DFT results

When a Cu atom occupying a Li lattice site in cubic Li3O12SrTa4 [Im-3, cubic] (substituted fraction x = 1/6) is calculated with HSE06 hybrid DFT, the energy of substitution is 3.3 eV. When a Re atom occupying a Mo lattice site in triclinic MoV3W3 [P-1, triclinic] (substituted fraction x = 1/4) is calculated with BEEF-vdW (remark: doubtful: it includes the strain energy of another functional's geometry), the energy of substitution is -0.6 eV. When Si substituting for O (next to 4 La) in La2Zr2O7 [Fd-3m] (1 in 28) is calculated with GGA-PBEsol, the energy of substitution is 10.9 eV. We ran r2SCAN meta-GGA on a Cu atom occupying an Al lattice site in L12 AlNi3 (substituted fraction x = 1/8) and found that its energy of substitution is 2.1 eV. We ran r2SCAN meta-GGA on an Al atom occupying a Zn lattice site (site 5 of 7) in trigonal CdTe8Zn7 [P3m1, trigonal] (substituted fraction x = 1/21) and found that its energy of substitution is 1.5 eV. When a Nb atom occupying a vanadium lattice site in A15 PdV3 (substituted fraction x = 1/24) is calculated with rMS-RPBEl (remark: doubtful: it includes the strain energy of another functional's geometry), the energy of substitution is 0.2 eV. We ran vdW-DF-cx on Si substituting for Al in TiRuRhAl [F-43m] (1 in 8) (remark: doubtful: it includes the strain energy of another functional's geometry) and found that its energy of substitution is 0.3 eV. When a Pb atom occupying a Bi lattice site (site 1 of 2) in monoclinic BiS2 [C2/m, monoclinic] (substituted fraction x = 1/12) is calculated with PET-OMAD-S+D3(BJ) (machine-learned potential), the energy of substitution is 0.1 eV.